DFT results

compound	symmetry	case	functional	result
NiFe<sub>3</sub>Ti<sub>2</sub>	P6<sub>3</sub>/mmc	-	r²SCAN	max. atomic moment 2.47 Bohr magnetons; magnetization 0.74 T; magnitude of the spin polarisation P at the Fermi energy 48 %
V2Mn4AlSi	P4/mmm	-	r²SCAN	ΔH<sub>f</sub> -0.36 eV per atom
Pd<sub>2</sub>NaSb<sub>2</sub>	I4/mmm	-	r²SCAN	ρ<sub>calc</sub> 6.90 g/cc; crystal binding energy relative to isolated atoms 3.31 eV per atom; N(E<sub>F</sub>) 0.45 per eV per atom
NbScFeO<sub>6</sub>	P1	element: Li	the filling of voids (a learned potential's choice of filling)	number of Li atoms inserted per formula unit 1
Au2CrO4	I41/amd	-	r2SCAN+U	cell volume per atom 16.9 Å3/atom
InNaCs<sub>2</sub>F<sub>6</sub>	Fm-3m	-	HSE	calculated minimum direct energy gap 7.87 eV
BeWB<sub>2</sub>	Pnma	-	r²SCAN	ρ<sub>calc</sub> 10.49 g/cc; signed distance to the hull of all other phases (positive above) 125 meV per atom; crystal binding energy relative to isolated atoms 6.20 eV per atom; N(E<sub>F</sub>) 0.20 per eV per atom
OsLiAs	P4/nmm	-	r²SCAN	ΔH<sub>f</sub> -0.32 eV per atom